DFT results

compound  symmetry  case  functional  remark  result
bare a-InGaZnO₄ surface  -  Mo atom (bonded to 2 O and 2 Cl, and to 2 O of the surface) of intact adsorbed MoO2Cl2, coverage = 0.86/nm2  r²SCAN on r²SCAN+rVV10 geometries  one small patch, and a learned potential made the glass; partly dissociated, with a bond stretched by over 18%; at best metastable, as a reacted form is lower; less sure, as electrons probably drifted into a level that the hole pulls down  q_Bader(Mo) with the core hole (hole charge included) 2.29 e; gain in QTAIM electron population of the adsorbate due to the core hole (exaggerates the charge transfer) 0.53
one Mo atom on free-standing monolayer h-BN with a single N vacancy  -  where it lands from below  r²SCAN+rVV10  -  atoms-in-molecules (AIM) charge on Mo 0.28 e; Hirshfeld moment on Mo 2.46 μB; total magnetic moment 3 μB; nearest-neighbor Mo–B distance 2.13 angstrom
TiTaN2  I41/amd  Mo migration by the interstitial mechanism, an ordered alloy  r²SCAN  -  Bader atomic charge of molybdenum in the transition-state configuration 0.53 e; transition-state molybdenum magnetic moment 0.0 μB; saddle-point relaxation volume 23.6 Å^3; closest Mo-N contact in the saddle-point configuration 1.96 angstrom; closest Mo-Ti contact in the saddle-point configuration 2.07 angstrom; closest Mo-Ta contact in the saddle-point configuration 2.48 angstrom
bare Mo(110) surface  -  surface Mo atom (bonded to H and 10 Mo, and to 2 C of the adsorbate; 0.1 Å above the adsorbate-free surface's top heavy atom) beside intact adsorbed acetylacetone (enol), coverage = 0.89/nm2  r²SCAN on r²SCAN+rVV10 geometries  -  Mo Bader charge (ground state) 0.17 e; q_Bader(Mo) with the core hole (hole charge included) -0.27 e